DFT results

Task: estimate the Boltzmann equation in the hybrid HSE06 result for LiNiCr(PO4)2 (Cm) (temperature: 300) (remark: without scattering by spins).
Answer: average lattice thermal conductivity at 300 K from the Boltzmann transport equation (HSE06) 8.00 W/m·K, HSE06 Boltzmann-transport lattice thermal conductivity κl along the poorest-conducting direction at 300 K 5.57 W/m·K and anisotropy factor κ_lat(max)/κ_lat(min) at T = 300 K from the BTE with the HSE06 hybrid functional 1.71

Q: What does DFT-PBEsol give for CoMn2 (I4/mmm, No. 139)?
A: The phonon-limited electrical resistivity at 300 K in the lowest-resistivity direction is 20.62 μΩ·cm, the absolute value of the average spin polarisation of the phonon-limited current is 0.00 % and the maximum spin polarization of the phonon-limited current over all directions is 0.00 %.

Task: estimate the r2SCAN+rVV10 result for As2Bi2Cs5In2Rb (C2, No. 5).
Answer: shear elastic modulus 6 GPa and Young's modulus 16 GPa

Q: What does r2SCAN+rVV10 give for AgBi2S5SnTl (R3m, No. 160)?
A: The incompressibility is 56 GPa.

Q: What does DFT-r2SCAN give for the (001) face of Hf6N15Sc8Zn (C2/m, No. 12)?
A: The surface energy per unit area is 1.80 J m-2.

Q: What does DFT-HSE06 give for Li2TiS3 (C2/m)?
A: The calculated minimum vertical gap between the valence and conduction bands is 1.77 eV.

Q: What does DFT-r2SCAN give for Cu3La2NiSi4 (P-4m2, No. 115)?
A: The E_f is -0.65 eV atom⁻¹.

Q: What does DFT-HSE06 give for AgGaGeP4Si (I-4, No. 82)?
A: The calculated minimum vertical gap between the valence and conduction bands is 1.36 eV and the calculated band gap with SOC is 1.24 eV.

Task: estimate the Boltzmann equation in r2SCAN result for S2SiZn2 (R3m, No. 160) (temperature: 600).
Answer: orientation-averaged phonon thermal conductivity at 600 K from r²SCAN Boltzmann transport calculations 9.23 W/m·K, lattice thermal conductivity along the least conductive direction at 600 K (BTE, r2SCAN) 7.85 W/m·K, ratio of maximum to minimum directional lattice thermal conductivity at 600 K from the Boltzmann transport equation with the r2SCAN functional 1.26, average phonon broadening relative to mode frequency at 600 K from the BTE with the r2SCAN functional 3.33 % and wave-like tunneling fraction of the lattice thermal conductivity at 600 K from the Boltzmann transport equation with r2SCAN 2.70 %

Q: What does r2SCAN+U give for CaFe3Ti4O12 (R3) (remark: without LO-TO splitting)?
A: The highest-frequency Γ mode without LO–TO splitting is 751 cm⁻¹.

Q: What does r2SCAN+U give for O8V2W (P21/c, No. 14)?
A: The volumetric mass density is 4.37 g/cm^3 and the energy above the convex hull of competing phases is 26 meV per atom.

Task: estimate the DFT-r2SCAN result for the (10-14) face of N24Ta16Ti3Zr (P312, No. 149).
Answer: surface energy per unit area 2.30 J m-2

Q: What does DFT-HSE06 give for O7Sc2Ti2 (C2/m, No. 12)?
A: The calculated band gap is 4.04 eV.

Q: What does perturbation theory (r2SCAN+U) give for InO4W (C2/m, No. 12) (temperature: 600, bands: hse06, carriers: holes, doping: 19)?
A: The high-frequency dielectric constant used as input to AMSET is 5.9.

Q: What does r2SCAN+U give for Cu3GaLu2O6 (P63/mcm, No. 193)?
A: The E_f is -2.26 eV atom⁻¹.

Task: estimate the r2SCAN+rVV10 result for Al3Ca2 (Cmcm, No. 63).
Answer: total magnetic moment per atom 0.00 μ_B/atom